Simulation summary

## amorphous SiO2 with 4.1 OH per nm², C atom (in a molecule with no bond to the surface; bonded to 2 H, N and C; one of 2 alike) of intact adsorbed HNEt2, coverage 0.69 per nm²
HSE06 ΔSCF on r2SCAN+rVV10 geometries results
remark: not checked against measurements; one small patch, and a learned potential made the glass; the surface is metastable, as it has a lower form; at best metastable, as a reacted form is lower
core-level C 1s binding-energy shift (relative to C bonded to 2 H, N and C in gaseous HNEt2): -0.11 eV